First-principles data

compound  system  method  shortest Hf–O bond length [Å]  longest Hf–O bond length [Å]  Hf(surface)-N(adsorbate) bond distance [Å]
hydroxylated m-HfO2(-111) with terminal and bridging OH coverages of 2.3 and 2.3 nm⁻²  surface Hf atom (bonded to 6 O, and to N of the adsorbate; 1.7 Å below the adsorbate-free surface's top heavy atom) beside intact adsorbed NH, surface concentration Γ = 0.76 nm⁻²  r2SCAN+rVV10  2.00  2.36  2.16